compound & space group & case & theory & remark & result \\
\hline
NaBaCdSb & P4/nmm, tetragonal & - & r2SCAN & - & average DOS within approximately ±0.4 eV of the Fermi level 0.453 states/eV per atom; energy per atom referenced to the F-43m atomic arrangement 144.6 meV per atom \\
Mg3Sc2Co2 & C2/m, monoclinic & - & PBEsol & - & cell volume per atom 18 Å3/atom \\
Nb2Fe3Co & P63/mmc, hexagonal & pressure: 8 GPa & GAM & - & total magnetic moment per atom 1.4 Bohr magnetons per atom \\
NiCu & P3m1, trigonal & pressure: 2 GPa & PBEsol & - & total magnetic moment per atom 0.2 Bohr magnetons per atom \\
Mg2ScHg & I4/mmm, tetragonal & - & HSE06 & doubtful: it includes the strain energy of another functional's geometry & formation energy from the elements -0.3 eV/atom \\
ordered GeS0.5Se1.5 & Cm, monoclinic & - & HSE06+D3(BJ) & - & calculated smallest direct gap 2.267 eV \\
NaFeAs2O6 & R3, rhombohedral & - & PBEsol & not the ground state & electron effective mass 1.46 m₀ \\
WV2SnS8 & P2/m, monoclinic & - & HSE06+D3(BJ) & doubtful: the cell isn't fully relaxed & calculated VBM–CBM gap 0.0 eV \\